Calculated properties

With LDA, we obtain for the (110) surface of V2CN [P4/mmm] (10.3 Å film) a density of states within about 0.2 eV of the Fermi energy of 0.655 states/eV per atom. With PBEsol, we obtain for the (100) LuOs₂Si₂ surface [I4/mmm] (slab thickness = 4.1 Å) a density of states within about 0.2 eV of the Fermi energy of 0.980 states/eV per atom.